Task: estimate the r2SCAN meta-GGA result for the (103) surface of ThIr2Si2 (I4/mmm).
Answer: surface formation energy 1.67 J/m^2